DFT results

RPBE//r2SCAN+rVV10 run on (2×1)-reconstructed Si(100) surface with each dimer atom capped by a single Cl, etch step (*Si)2(*SiCl)SiCl + HF(g) → (*Si)2SiClF + *SiHCl (HF breaking the Si-Si dimer bond), computational cell spanning 1.18 nm² in the surface plane (remark: not checked against measurements) finished: adsorption energy E_ads before reaction (negative = exothermic) = 0.02 eV, energy of the product state with respect to the non-interacting reactants = 0.21 eV